Ir7Ni5 (Pmm2, No. 25), lattice parameters set to Co7Ni5 values | N12 | density of states within about 0.4 eV of the Fermi energy 1.105 states/eV per atom
CoNi (R-3m, No. 166) | SCAN | net magnetization 1.3 Bohr magnetons per atom [experimental value: CoNi (Fm-3m): saturation moment per atom 1.2 μB (extrapolated to 0 K and infinite field, magnetic induction)]